Simulation summary

Co2NiPd2Si10 (Immm) by r2SCAN -> mean separation ⟨d⟩ between palladium and its 8 closest neighbors 2.466 Å